{"compound": "TaSi₄Ge₅", "space_group": "Cm", "method": "DFT (PBEsol)", "mean distance from the Ta site to its 4 nearest neighbours [Å]": 2.525}